Computed values

rev-vdW-DF2 gives C2H2 on nitrogen-covered, Al-terminated θ-CuAl2(001) (N coverage 5.5 nm⁻²) (1.46 nm² cell) (remark: the surface itself rearranges; the layer rearranges into a higher form than its reference, and a lower one may exist; an adsorbed state may be short-lived) a shortest bond from adsorbate C to surface Al of 2.00 Å, a longest C-H bond length within the adsorbate of 1.11 Å and a C-C bond length within the adsorbate of 1.39 Å.
rev-vdW-DF2 gives CH3CH(CH3)NCCH3 adsorbed on Al/Cu-terminated η2-CuAl(001) (axes b < c < a) a shortest bond from adsorbate C to surface Al of 2.04 Å, a shortest bond from adsorbate N to surface Al of 2.02 Å, a longest C-C bond length within the adsorbate of 1.53 Å and a longest C-N bond length within the adsorbate of 1.49 Å.